Calculated properties

| compound | system | theory | Q_Bader of O (ground state) [e] | Bader atomic charge q(O) in the core-hole final state, hole charge counted [e] |
|---|---|---|---|---|
| (101) face of alpha-cristobalite (SiO2) bearing 4.9 chlorine atoms per square nanometer | surface O atom (bonded to 2 Si; 2.3 Å below the surface's top heavy atom; one of 8 alike) | r2SCAN on r2SCAN+rVV10 geometries | -1.62 | -0.90 |